Calculated properties

compound  space group  method  result
double perovskite NaHoNiWO6  -  r2SCAN+U  electrons per atom (filled shells, O 2p) 5.0; band centre from the valence band top (filled shells, O 2p) -2.57 eV
CoP4O12  P21  HSE06  sizes of the largest moments within atomic spheres (Co) 3.16 μB; sizes of the largest moments within atomic spheres (O) 0.45 μB